Computed values

1. distorted-rutile NbO2 (I4_1/a), tungsten in an interstitial position: HSE06 hybrid DFT (remark: this charge state isn't settled) distance from the W atom to its nearest neighbour, O (charge +4) 2.09 Å, distance from the W atom to its nearest neighbour, O (charge +2) 2.09 Å, distance from the W atom to its nearest neighbour, O (charge 0) 2.09 Å